DFT results

Formula & System & Method & Remark & Result \\
\hline
CaGa$_{2}$ & thin film exposing the (10-10) face, ~8 Å thick, outermost Ga replaced by In & PBEsol & - & average nearest-neighbor distance 2.901 angstrom; thickness t measured between outermost atomic centres 7.327 angstrom; substituent–host nearest-neighbor distance in the film 3.005 angstrom \\
Sb$_{4}$AsTe$_{4}$Br & neutral V$_{\mathrm{Te}}$ (site 2 of 4) in a sheet, 20 atoms per supercell & r2SCAN & doubtful & work function φ 5.02 eV \\